First-principles data

Task: estimate the GGA-PBEsol result for Zn impurity at the Σ19 (331)/[1-10] symmetric tilt boundary of fcc Cu (GB solute coverage = 0.9 atoms nm⁻²) (remark: the same calculation in r2SCAN missed its lab check).
Answer: strongest-binding-site segregation energy, relative to the most stable site in bulk Cu (negative if bound) -0.08 eV